## Rh2MgIn [P4/mmm, No. 123]
r²SCAN+SOC results
theoretical band gap: 0.0 eV

## TaMo2CrO6 [R3, No. 146]
vdW-DF-cx results
remark: doubtful: it includes the strain energy of another functional's geometry
formation energy: -2.0 eV per atom